First-principles data

Formula & Symmetry & System & Method & Cohesive energy [eV/atom] & experiment \\
\hline
Ruddlesden-Popper Sr$_2$TiO$_4$ & - & with r2SCAN cell and atomic positions & AFQMC & 5.99 & - \\
defect chalcopyrite HgIn$_2$Te$_4$ & - & - & r2SCAN+rVV10 & 2.67 & - \\
zinc blende AlSb & - & - & r²SCAN & 3.33 & cohesive energy 160 kcal/mol \\
B11 TiAg & - & - & r2SCAN+rVV10 & 4.10 & - \\
rubidium lead chloride (RbPb$_2$Cl$_5$) & P2$_1$/c & - & r²SCAN & 3.25 & - \\
TlGaTe2 & I4/mcm & - & r2SCAN+rVV10 & 3.04 & - \\
cobalt iron oxide (CoFe$_2$O$_4$) & Imma & - & r²SCAN & 5.18 & - \\
LBO (LiB3O5) & Pna21 & on the r2SCAN structure & RPA & 6.02 & - \\
body-centered orthorhombic BeH$_2$ & - & with r2SCAN cell and atomic positions & AFQMC & 2.86 & - \\
rubidium indium sulfide (RbInS$_2$) & C2/c & - & r²SCAN & 3.43 & - \\
strontium copper oxide (SrCu$_2$O$_2$) & I4$_1$/amd & - & r²SCAN & 4.58 & - \\
InSb$_2$S$_4$Cl & C2/m & - & r²SCAN & 3.17 & - \\
barium chromium oxide (Ba$_3$Cr$_2$O$_8$) & R$\bar{3}$m & - & r²SCAN & 5.48 & - \\
Na$_2$SiO$_3$ & Cmc2$_1$ & - & r²SCAN & 5.11 & - \\
orthorhombic OsB2 & Pmmn & - & r²SCAN & 7.07 & - \\
perite (PbBiO$_2$Cl) & - & - & r²SCAN & 3.85 & - \\
Sr & Fm$\bar{3}$m & - & r2SCAN+rVV10 & 1.94 & cohesive energy 39.1 kcal/mol (298 K) \\
V & Im-3m & - & r²SCAN & 4.67 & cohesive energy 502 kJ/mol (heat of atomization) \\
tetragonal BiOI & P4/nmm & - & r2SCAN+rVV10 & 3.38 & - \\
monoclinic LaVO$_4$ & - & - & r²SCAN & 6.60 & - \\
double perovskite La$_2$MgTiO$_6$ & - & - & r²SCAN & 6.70 & - \\
lutetium iron oxide (LuFe$_2$O$_4$) & R$\bar{3}$m & - & r2SCAN+rVV10 & 6.08 & - \\
Nb5Ga3 & I4/mcm & - & r2SCAN+rVV10 & 5.79 & - \\
sodium zinc tin sulfide (Na$_2$ZnSn$_2$S$_6$) & Fdd2 & - & r2SCAN+rVV10 & 3.52 & - \\
B2 TiNi & Pm$\bar{3}$m & with r2SCAN cell and atomic positions & RPA & 4.76 & - \\
barium strontium titanium oxide (BaSrTi$_2$O$_6$) & Fm$\bar{3}$m & - & r²SCAN & 6.44 & - \\
chalcopyrite AgGaS2 & I-42d & - & r2SCAN+rVV10 & 3.71 & - \\
CrCl2 & Pnnm & on the r2SCAN+U structure & RPA & 3.31 & cohesive energy 3.58 eV per atom (heats of formation) \\
A15 Nb$_3$Sn & - & - & r²SCAN & 5.83 & - \\
PbB4O7 & Pmn21 & - & r²SCAN & 6.38 & - \\
sodium cadmium tin sulfide (Na$_2$CdSnS$_4$) & C2 & - & r²SCAN & 3.23 & - \\
NaYTe$_4$O$_{10}$ & P4$_2$/nbc & - & r²SCAN & 4.36 & - \\